Simulation summary

r2SCAN+rVV10 gives Nb2NS2 (P-3m1) a formation enthalpy of -1.24 eV per atom. r²SCAN predicts that Bi2ZnTiO6 (I4mm) has a volume per atom of 13.3 Å³/atom. GGA-PBEsol gives delta′-NbN (P63/mmc) an electrical resistivity of a square nanowire 8 nm wide at 300 K of 25.4 micro-ohm cm. r2SCAN+rVV10 gives Hg(SCN)Cl (Pnma) a min ω_opt(Γ) of 23 cm⁻¹ and a highest Γ-point phonon frequency including LO–TO splitting of 2149 cm⁻¹. r²SCAN predicts that K2ThV2O8 (R-3m) has a volume per atom of 14.9 Å³/atom. HSE predicts that Na2Ge2Se5 (Cmcm) has a calculated direct band gap of 2.66 eV. r²SCAN gives half-Heusler TiIrSb (F-43m) a formation enthalpy of -0.94 eV per atom. r²SCAN predicts that SrLaH4 (P4/mmm) has a magnetic moment per atom of 0.00 μB per atom.